Ba₂MgB₆O₁₂ in R3̄, #148, Be_B defect
functional: r2SCAN with HSE06 band edges
remark: further charges may be stable
ZPL energy for electron capture by the 0 charge state: 5.49 eV
reorganization energy for electron capture by the q = 0 defect: 1.15 eV
average phonon energy ⟨ħω⟩ for electron trapping at a defect of charge 0: 80 meV
HR factor S, lower limit (e⁻ capture, charge state 0): 14.3
classical activation energy for non-radiative electron capture by a centre of charge 0: 4.11 eV
peak emission energy Eem for electron capture at charge 0 (if radiative): 4.34 eV